Computed values

Formula, Case, Theory, Remark, E_ads of the molecule (negative = bound) [eV]
"methylated amorphous SiO2 (a model of SiOCH), with 2.8 Si-CH3 and 1.4 OH per nm², carrying the product of O-H* + WF6 → O-WF5* + HF", "H2 adsorbed, 1.45 nm² cell", optB88-vdW//r2SCAN+rVV10, not checked against measurements; one patch of a glass that a learned potential made; the slab may have a lower form, -0.14